First-principles data

RbNa2ReO4 (space group I-4) by SCAN+rVV10 -> V/N 16.2 A^3/atom
Ca6Ge2O (space group P21/c), neutral N interstitial, 36-atom cell by r2SCAN+rVV10 -> total magnetic moment per cell 1 μB, largest on-site spin moment 0.022 μB